DFT results

* AlAg4 (I4/m, #87): r2SCAN+D4 heat of formation 0.0 eV per atom
* Sn4S7O (R3m, #160): HSE06 heat of formation -0.5 eV per atom
* Zn3CuCdMgO6 (P3, #143): r2SCAN heat of formation -1.5 eV per atom
* Ru3Sr2BaO9 (R3m, #160): SevenNet-0 (machine-learned potential) heat of formation -1.8 eV per atom